First-principles data

According to DFT-r2SCAN, AlNi₁₄Sn (P4/mmm, tetragonal) has a formation energy per atom of -0.10 eV atom⁻¹.
At the DFT-HSE06 level, wallisite As₂CuPbS₅Tl shows a total magnetic moment per atom of 0.00 Bohr magnetons per atom.
According to DFT-r2SCAN, Ni₃Pa (P6₃/mmc, hexagonal) has a formation energy per atom of -0.37 eV atom⁻¹.
At the the bands' velocities (r2SCAN, with PBEsol's spin-orbit correction) level, Sc5SbSe4 (Immm) shows a ħω_p (r²SCAN) of 4.67 eV.
According to DFT-r2SCAN, brownmillerite In₂O₅Sr₂ (Ima2, orthorhombic) has a maximum thickness-mode coupling k_t² for longitudinal bulk acoustic waves of 3.5 %, a maximum longitudinal piezoelectric strain coefficient of 9.4 pC/N, a highest longitudinal piezoelectric stress constant of 0.94 C m⁻², a max. clamped-film piezoelectric constant e31,f of 1.10 C m⁻², a maximum piezoelectric voltage constant g33 of 61.6 mV m/N and a highest thin-film figure of merit for energy harvesting (e31,f²/ε) of 8.5 GPa.
At the DFT (LDA) level, the Ir₂Mg₃Y₄(10-2) surface (P2/m, monoclinic) shows a work function of 3.20 eV.
According to DFT-r2SCAN, K2C2O4 (Pbam) has a bulk elastic modulus of 37 GPa.
According to DFT-r2SCAN, ordered HoGe₀.₂₅Si₀.₇₅ (Pmm2, orthorhombic) (remark: 4f moments left out) has a total magnetic moment per atom of 0.00 Bohr magnetons per atom.
At the AMSET without the carriers' screening of phonons (r2SCAN's bands fitted to HSE06's, with spin-orbit coupling) level, Sr3ZnON2 (P4/mmm) shows a hole mobility at 600 K (AMSET) of 3 cm² V⁻¹ s⁻¹, a (S²σ)_max for hole doping (AMSET, T = 600 K) of 3.9 μW/(cm K²), a Seebeck coefficient calculated with AMSET at 600 K and a hole concentration of 10¹⁹ cm⁻³ of 427 μV/K, a maximum p-type thermoelectric figure of merit at 600 K (assumed κL) of 0.19, a μh (AMSET, 600 K, second-best axis) of 4 cm² V⁻¹ s⁻¹ and a polar optical phonon scattering rate of holes in the pure crystal at 600 K of 527.8 per ps.
According to r2SCAN+rVV10, BaCdSe₂ (Pnma, orthorhombic) has a bulk elastic modulus of 41 GPa.
According to DD-RSH-CAM with spin-orbit coupling, AgGa₅Se₈ (P-42m, tetragonal) has a calculated lowest direct band-to-band transition energy minus band gap in DD-RSH-CAM of 0.17 eV.
According to DFT-r2SCAN, Sr3MoO6 (Cmc21) has a maximum thickness-shear electromechanical coupling coefficient k² of 3.6 %.
According to DFT-r2SCAN, B₂W₃ (P4/mbm, tetragonal) has a V/N of 11.5 Å³/atom.
At the r2SCAN+rVV10 level, the CTaV(11-1) surface (P2/m, monoclinic) shows an E_surf of 2.92 J/m^2.
At the DFT-r2SCAN level, Pt₃Ru (P4/nmm, tetragonal) shows a shear modulus G of 91 GPa and a Young's modulus of 247 GPa.
According to r2SCAN+rVV10, silicon monotelluride (R3m, rhombohedral) has a total magnetic moment per atom of 0.00 Bohr magnetons per atom.
According to DFT-HSE06, HSbSr₂ (P4/nmm, tetragonal) has a calculated smallest valence-to-conduction band separation at the same k-point of 1.76 eV.
At the r2SCAN+rVV10 level, Ag₂CePd₅ (I4/mmm, tetragonal) shows a shear modulus G of 50 GPa and a Young's modulus of 134 GPa.
At the HSE06, on the structure from r2SCAN, of the electrons alone, at long wavelengths level, Mn₉O₁₆Zn₃ (P-4m2, tetragonal) shows a linear birefringence of 0.257 and a refractive index of 2.138.
According to the Boltzmann equation for a metal (on r2SCAN's electron-phonon coupling, with PBEsol's spin-orbit correction), N₃Sc₄Tl (P6₃/mmc, hexagonal) has a r2SCAN electron mean free path at 300 K, including any spin-orbit correction of 15.6 nm, an intrinsic (phonon-limited) resistivity ρ at 300 K of 14.81 micro-ohm cm, a r2SCAN resistivity of a square wire of width 8 nm at 300 K, including any spin-orbit correction of 21.1 micro-ohm cm, a Drude momentum relaxation time of electrons at 300 K in r2SCAN, with any spin-orbit coupling correction included of 24.3 fs, a resistivity anisotropy ρ_max/ρ_min (r2SCAN, with any spin-orbit correction) of 24.08 and a ρph(300 K) along the best-conducting direction (r2SCAN, SOC-corrected where applicable) of 10.08 micro-ohm cm.
In experiments on Ta2O5 (phase not stated), the refractive index is 2.28 (at 400 nm). According to an independent-particle absorption spectrum (r2SCAN, shifted to HSE06's gap), tantalum pentoxide (C2, monoclinic) has a calculated offset of the absorption edge above Eg of 0.53 eV, a birefringence Δn at 589 nm of 0.288 and a refractive index n (λ = 589 nm) of 2.34.
At the DFT-r2SCAN level, BaCaPd (P2₁/c, monoclinic) shows a mass density of 4.61 g cm⁻³, an E_compound − E_competing phases of 56 meV/atom, a cohesive energy per atom of 3.19 eV atom⁻¹ and a D(EF) of 0.52 per eV per atom.
At the DFT-r2SCAN level, Ca2Rh3Ge (R-3m) shows a formation energy per atom of -0.69 eV atom⁻¹.
At the perturbation theory (r2SCAN) level, chalcopyrite copper gallium sulfide (I-42d, tetragonal) shows an ε_inf specified in the AMSET settings of 7.4.
At the DFT-r2SCAN level, AgHg₂InS₄ (Cm, monoclinic) shows a bulk elastic modulus of 55 GPa.
At the AMSET (r2SCAN's bands fitted to HSE06's, with spin-orbit coupling) level, AgCdGaTe₃ (Cc, monoclinic) (temperature: 300, bands: hse06, carriers: electrons, doping: 19) shows an n-type carrier mobility at 300 K computed with AMSET of 979 cm² V⁻¹ s⁻¹, a μe (AMSET, 300 K, second-best axis) of 996 cm² V⁻¹ s⁻¹, a polar optical phonon (POP) fraction of intrinsic electron scattering at 300 K of 96 %, an inverse electron lifetime due to polar phonons in the impurity-free crystal at 300 K of 17.1 per ps, an electron mobility at n = 10¹⁹ cm⁻³ and 300 K (AMSET) of 702 cm² V⁻¹ s⁻¹ and an electrical conductivity at an electron concentration of 10¹⁹ cm⁻³ and 300 K (AMSET) of 1124 S/cm.
At the the Boltzmann equation for a metal (on r2SCAN's electron-phonon coupling, with PBEsol's spin-orbit correction) level, N₂PbTi₃ (P6₃/mmc, hexagonal) shows a r2SCAN electron mean free path at 300 K, including any spin-orbit correction of 2.2 nm, a phonon contribution to the electrical resistivity at 300 K at the r2SCAN level, with any spin-orbit coupling (SOC) correction included of 50.21 micro-ohm cm, a r2SCAN resistivity of a square wire of width 8 nm at 300 K, including any spin-orbit correction of 47.5 micro-ohm cm, a Drude relaxation time at 300 K of 4.84 fs, a resistivity anisotropy ρ_max/ρ_min (r2SCAN, with any spin-orbit correction) of 2.55 and a ρph(300 K) along the best-conducting direction (r2SCAN, SOC-corrected where applicable) of 40.04 micro-ohm cm.
At the AMSET without the carriers' screening of phonons (r2SCAN's bands fitted to HSE06's, with spin-orbit coupling) level, wurtzite MgTe (P63mc) shows a hole mobility at 900 K (AMSET) of 5 cm² V⁻¹ s⁻¹, a (S²σ)_max for hole doping (AMSET, T = 900 K) of 9.2 μW/(cm K²), a Seebeck coefficient calculated with AMSET at 900 K and a hole concentration of 10¹⁹ cm⁻³ of 496 μV/K, a maximum p-type thermoelectric figure of merit at 900 K (assumed κL) of 0.59, a μh (AMSET, 900 K, second-best axis) of 4 cm² V⁻¹ s⁻¹ and a polar optical phonon scattering rate of holes in the pure crystal at 900 K of 293.8 per ps.
At the r2SCAN+DMFT at 600 K with a fixed double counting level, CoPd5 (Cmmm) shows a relative change in resistivity for a tenfold reduction in the assumed scattering rate of 44 %, a paramagnetic PF (DMFT, 600 K) of 1.8 μW/(cm K²) and an electronic thermal conductivity κe in the paramagnetic state at 600 K from DMFT of 39.0 W/m·K.
According to DFT-r2SCAN, the (221) surface of Sc4MgIn3 (Pmma) has an E_surf of 1.13 J/m^2.
According to the RPA on formation and cohesion (on r2SCAN's orbitals), monoclinic C₅Nb₆ has a formation energy in the random phase approximation of -0.72 eV atom⁻¹ and a cohesive energy E_coh from ACFDT-RPA of 7.74 eV atom⁻¹.
At the perturbation theory (r2SCAN) level, Cl₃InNa (R3, rhombohedral) shows an ε_inf specified in the AMSET settings of 3.2.